| compound | system | functional | remark | initial mean ICOHP of the O–La back bonds that survive modification, for surface O that ends up lifted and bonded to 1 added H [eV] | mean post-modification ICOHP of the unbroken back bonds to lanthanum for a lifted surface oxygen atom bonded to 1 of the added hydrogen atoms [eV] |
|---|---|---|---|---|---|
| rearranged form of fluorinated hexagonal La2O3(0001), with F, after adsorbing 5.0 HF per nm² | 1.20 nm² cell | r2SCAN+rVV10 | a rebuilt layer, which a real surface needn't reach; from a provisional projection | -4.11 | -2.69 |